## CoNiPt₂Si₂ (R3m, No. 160), (0001)-plane biaxial strain: +1.5%
SCAN+rVV10 results
density of states within about 0.2 eV of the Fermi level: 0.339 states/eV per atom
energy relative to the unstrained cell: 5.591 meV/atom
mean in-plane stress, positive in tension: 4.253 GPa

## C₂Ge₂MoTa₃ (P3m1, No. 156)
SOGGA results
density of states within about 0.2 eV of the Fermi level: 0.388 states/eV per atom

## B₄TaV (P6/mmm, No. 191)
MS-B86bl results
density of states within about 0.2 eV of the Fermi level: 0.382 states/eV per atom

## Ti2GaGe3 (Amm2)
AM05 results
density of states within about 0.2 eV of the Fermi level: 0.315 states/eV per atom

## Sr2Au3Ge (R-3m), -1.5% biaxial strain in the (0001) plane
LDA results
density of states within about 0.2 eV of the Fermi level: 0.431 states/eV per atom

## C₃Ge₂Pb₅ (I4̄m2, No. 119)
PBEsol results
remark: doubtful
density of states within about 0.2 eV of the Fermi level: 0.154 states/eV per atom

## Zr2WGe2Si4 (C222), on the lattice of Ta2WGe2Si4
LDA results
density of states within about 0.2 eV of the Fermi level: 0.223 states/eV per atom

## AgGa₂SrZn (I4̄m2, No. 119)
r2SCAN+SOC results
density of states within about 0.2 eV of the Fermi level: 0.424 states/eV per atom

## GeRh₃Sc₂ (R3̄m, No. 166)
OFR2 results
density of states within about 0.2 eV of the Fermi level: 0.631 states/eV per atom

## Al₄Pd₅Zn (P4/mmm, No. 123), at the lattice parameters of MgPd₅Al₄
LDA results
density of states within about 0.2 eV of the Fermi level: 0.338 states/eV per atom

## AgLaScY (P4mm, No. 99)
LDA results
density of states within about 0.2 eV of the Fermi level: 1.362 states/eV per atom

## AsHfPZr (P6̄m2, No. 187)
rVV10 results
density of states within about 0.2 eV of the Fermi level: 0.266 states/eV per atom

## Cu₃Ni (Cmmm, No. 65)
LDA results
density of states within about 0.2 eV of the Fermi level: 0.531 states/eV per atom
mean Fermi velocity: 4.769 10⁵ m/s

## Al₂Mo₃W₃ (Pmm2, No. 25)
r²SCAN results
density of states within about 0.2 eV of the Fermi level: 0.419 states/eV per atom

## Ti3Al5 (Pmm2), on the lattice of Cu3Al5
r²SCAN results
density of states within about 0.2 eV of the Fermi level: 0.797 states/eV per atom

## Al₂AsGa₂Sb₃ (P3m1, No. 156), (112̄0)-plane biaxial strain: +2%
vdW-DF3-opt2 results
density of states within about 0.2 eV of the Fermi level: 0.032 states/eV per atom
energy relative to the unstrained cell: 6.859 meV/atom
mean in-plane stress, positive in tension: 2.101 GPa